1. NiZnGa2 (space group P-3m1): AM05 electronic DOS g(EF) 0.494 states/eV per atom, mean carrier speed at the Fermi energy 8.132 10⁵ m/s